Calculated properties

| compound | space group | functional | remark | formation energy [eV atom⁻¹] | experimental value |
|---|---|---|---|---|---|
| CdS₃SeZn₃ | Pmm2 | GGA-PBEsol | - | -0.73 | - |
| AgIr₂Mo₄Pt | Pmm2 | SevenNet-0 (machine-learned potential) | - | -0.17 | - |
| Ti6CrMn5 | Cmmm | GGA-PBEsol | - | -0.22 | - |
| CdHg₂S₂Se | R3m | r²SCAN-L | - | -0.34 | - |
| Nb₂Ru₃Y | P4/mmm | GGA-PBEsol | - | -0.28 | - |
| Cl₄K₂Ni | I4/mmm | AM05 | doubtful | -1.41 | - |
| Bi2Te3-type In₂Te₃ | - | vdW-DF-C09 | - | -0.28 | In2Te3 (ZnS type, F-43m): formation enthalpy = -199 kJ/mol (298 K) |
| CoHf₃O | Cmcm | r²SCAN | - | -1.32 | - |
| CN₄Ta₃W₂ | P3m1 | RPA@r²SCAN | - | -0.77 | - |
| Au₂CoSn | Fm3̄m | MACE-MPA-0 (machine-learned potential) | not the ground state | 0.21 | - |
| TiPdAu6 | C2/m | GGA-PBEsol | - | -0.22 | - |
| BaCa₂Hg₄ | Immm | SevenNet-l3i5 (machine-learned potential) | - | -0.51 | - |
| ordered In₀.₅Al₀.₅P | P4̄m2 | GGA-PBEsol | - | -0.38 | - |
| NiRu₃ | Imm2 | LDA | doubtful: it includes the strain energy of another functional's geometry | 0.13 | - |
| Al₃As₃In₄P₄ | R3m | MACE-MPA-0 (machine-learned potential) | - | -0.35 | - |
| Cd₄Se₅Sn₄Te₃ | Cmm2 | r²SCAN+rVV10 | - | -0.39 | - |